Calculated properties

r2SCAN gives TiNb$_{15}$ [#221] a G of 24.1 GPa, an elastic modulus (E) of 69.1 GPa, a Poisson's coefficient ν of 0.43, a ρ of 8.32 g/cm³, a bulk modulus under hydrostatic loading of 168 GPa and a universal elastic anisotropy (A$_U$) of 2.9.